{"compound": "amorphous Ga-Zn oxide (Ga:Zn = 5:1)", "system": "O atom (bonded to 3 Ga; 3.73 Å from the defect) at interstitial H (charge -1; as a hydroxyl; nearest metals Zn at 2.2 Å, Ga at 2.6 Å, Ga at 2.7 Å, Ga at 2.8 Å and Ga at 2.9 Å)", "method": "LAK on r²SCAN geometries", "remark": "such values missed their lab check; a learned potential made the glass; metals trap two of the electrons; includes a lasting rearrangement of the glass", "electric quadrupole coupling constant C_Q of the O-17 nucleus [MHz]": 5.73}
{"compound": "amorphous In-Ga-Zn oxide (In:Ga:Zn = 2:3:1)", "system": "O atom (bonded to 2 In and 2 Ga at 1.92 to 2.26 Å), defect-free, quenched sample 7", "method": "LAK on r²SCAN geometries", "remark": "such values missed their lab check; a learned potential made the glass", "electric quadrupole coupling constant C_Q of the O-17 nucleus [MHz]": -1.18}
{"compound": "amorphous In-Ga-Zn oxide (In:Ga:Zn = 3:2:1)", "system": "O atom (bonded to 1 In, 1 Ga and 1 Zn; to 2 In, 1 Ga and 1 Zn without the defect; 3.78 Å from the defect) at an O vacancy (charge 0; the missing O was bonded to 3 In and 1 Zn; nearest metals In at 1.9 Å, Zn at 1.9 Å, In at 2.1 Å, In at 3.2 Å and Zn at 3.5 Å)", "method": "DFT (r2SCAN)", "remark": "such values missed their lab check; a learned potential made the glass; it may ionize in a larger cell", "electric quadrupole coupling constant C_Q of the O-17 nucleus [MHz]": 4.38, "electric-field-gradient (EFG) asymmetry η": 0.81}
{"compound": "amorphous indium zinc oxide with an atomic In:Zn ratio of 2:1", "system": "O atom (bonded to 2 In and 1 Zn at 1.93 to 2.23 Å), defect-free, melt-quenched sample 5", "method": "LAK on r²SCAN geometries", "remark": "such values missed their lab check; a learned potential made the glass", "electric quadrupole coupling constant C_Q of the O-17 nucleus [MHz]": 4.60}
{"compound": "amorphous indium gallium oxide with an atomic In:Ga ratio of 1:5", "system": "O atom (bonded to 3 Ga at 1.88 to 1.92 Å), defect-free, melt-quenched sample 6", "method": "r²SCAN with semicore states", "remark": "such values missed their lab check; a learned potential made the glass", "electric quadrupole coupling constant C_Q of the O-17 nucleus [MHz]": 6.53}
{"compound": "amorphous gallium zinc oxide with an atomic Ga:Zn ratio of 1:1", "system": "O atom (bonded to 3 Zn at 1.90 to 1.95 Å), defect-free, melt-quenched sample 5", "method": "r²SCAN with semicore states", "remark": "such values missed their lab check; a learned potential made the glass", "electric quadrupole coupling constant C_Q of the O-17 nucleus [MHz]": 2.60}